Simulation summary

Task: estimate the r2SCAN+U result for Li2MnF4 in P4322.
Answer: NV (300 K) 1.3e+21 per cm³ and VB1–VB2 splitting in the spin channel of the VBM 0.00 eV

Task: estimate the r²SCAN result for EuB₂H₆ in C2/m.
Answer: NV (300 K) 9.2e+20 per cm³, VB1–VB2 splitting in the spin channel of the VBM 0.00 eV and separation of the valence-band edges of the two spin channels 2.78 eV